{"formula": "Ge-doped Ru(0001)/bcc Ta(110) coincidence interface", "case": "substituting on the most compressed Ru site, solute coverage 1 atom/0.76 nm², coincidence of 6:5 surface cells, twist angle 19.5°, in-plane strain in Ta of 0.2% and -1.8%", "xc": "r2SCAN", "remark": "not checked against measurements; an idealized interface, with no sites tried inside the Ta", "segregation energy relative to a substitutional site in bulk Ru (negative = favorable segregation) [eV]": -0.06}
{"formula": "interfacial Ag at coincident Ru(0001)/3C-SiC(111) (Si-terminated)", "case": "most compressed Ru site, solute density 1/0.76 nm⁻², coincidence cell 4:3, twist 30°, ε(SiC) = 1.4%, 1.4%", "xc": "r2SCAN", "remark": "not checked against measurements; an idealized interface, with no sites tried inside the SiC", "segregation energy relative to a substitutional site in bulk Ru (negative = favorable segregation) [eV]": 0.16}